DFT results

We ran r²SCAN on SrMgO2 (Pnma) and found that its volumetric mass density is 4.52 g/cm^3, its energy relative to competing phases is 87 meV atom⁻¹ and its atomisation energy per atom is 5.18 eV per atom. When Y4SiC2 (Cmcm) is calculated with r²SCAN+rVV10 (remark: the magnetic order is undecided), the largest atomic magnetic moment is 0.06 μ_B, the net magnetization is 0.03 T and the unsigned degree of spin polarisation at EF is 70 %. When Mg on In's site in zinc-blende InP (F-43m) is calculated with a hydrogen-like model (on r²SCAN+rVV10's band mass) (remark: a hydrogen-like estimate), the acceptor transition level relative to the valence band maximum is 0.05 eV and the deepest defect energy level (above the VBM or below the CBM, whichever is closer) is 0.05 eV. When the strontium lanthanum silver sulfide SrLaAgS3 (#12) is calculated with r²SCAN, the calculated energy gap is 1.4 eV. When the (210) face of yttrium magnesium nitride Y3MgN (#221) is calculated with r²SCAN, the work function φ is 2.9 eV. When the H interstitial in wurtzite CdS is calculated with the study of a defect in DD-RSH-CAM (with r²SCAN+rVV10's lattice and size correction), the DD-RSH-CAM acceptor transition level of the defect relative to the valence band maximum is 2.55 eV, the DD-RSH-CAM depth of the defect's deepest level from the nearer band edge is 0.27 eV, the Hi donor transition level below the CBM, calculated with DD-RSH-CAM is 0.27 eV and the DD-RSH-CAM defect formation energy of the +1 hydrogen interstitial at the valence band edge (relative to gaseous H2) is -0.21 eV. When the (210) face of magnesium boride MgB4 (#62) is calculated with r²SCAN+rVV10 (remark: about 1.6 eV less on a face of like energy), the EA (semi-local DFT) is 3.37 eV and the ionization potential (semilocal DFT) is 3.80 eV. When CuAl3P2Se2 (#115) is calculated with HSE06, the magnetization M is 0.0 Bohr magnetons per atom.